Simulation summary

Crystal, Symmetry, Functional, Remark, Result
Cu2SnO2, "C2/c, monoclinic", r²SCAN+rVV10, -, mh* (harmonic average over directions) 0.886 mₑ
PbTiTeO6, P312, LDA, -, mh* (harmonic average over directions) 0.641 mₑ
ordered Rb0.5Na0.5AgTe, "P-3m1, trigonal", optB88-vdW, -, mh* (harmonic average over directions) 0.186 mₑ
BeInAlSe2S2, "C2, monoclinic", r²SCAN+rVV10, -, mh* (harmonic average over directions) 0.576 mₑ; formation energy referenced to the I-4 phases of BeInAlSe4 and BeInAlS4 4.667 meV/atom
SrLu2Se4, "Fd-3m, cubic", r²SCAN, doubtful, mh* (harmonic average over directions) 1.121 mₑ
Sr4CaCdO6, "C2/m, monoclinic", AM05, doubtful, mh* (harmonic average over directions) 1.755 mₑ
Ca3S2Se, "P-3m1, trigonal", AM05, -, mh* (harmonic average over directions) 0.478 mₑ
K2PbSeSO8, "R3m, rhombohedral", r²SCAN, -, mh* (harmonic average over directions) 2.967 mₑ; largest normal-mode wavenumber at the simulation cell's Brillouin-zone center 1118 1/cm
ordered Rb0.5K0.5ZnSb, "P-3m1, trigonal", vdW-DF3-opt2, -, mh* (harmonic average over directions) 0.065 mₑ
Cs2Mg2Si2O7, "P-31m, trigonal", PBEsol, doubtful, mh* (harmonic average over directions) 1.070 mₑ
ordered Ba0.25Sr0.25Ca0.5O2, "C2/m, monoclinic", PBEsol, doubtful, mh* (harmonic average over directions) 2.083 mₑ
Ca3Mg2Cu2As4, "P-3m1, trigonal", TASK, -, mh* (harmonic average over directions) 0.192 mₑ
Cs2KAu3Br6, "C2/m, monoclinic", HSE06, doubtful, mh* (harmonic average over directions) 1.987 mₑ
MgCd2S2Te, "P3m1, trigonal", TASK, -, mh* (harmonic average over directions) 0.386 mₑ
SrHgC2O6, "R-3, rhombohedral", r²SCAN, -, mh* (harmonic average over directions) 2.008 mₑ
Na2CdSnSe4, "I-4, tetragonal", PBEsol, -, mh* (harmonic average over directions) 0.473 mₑ; modulus of rigidity (Hill average) 6.09 GPa; Young's modulus (Voigt–Reuss–Hill average) 16.79 GPa; elastic stiffness c11 44.67 GPa; elastic stiffness c12 24.10 GPa; elastic stiffness c13 23.67 GPa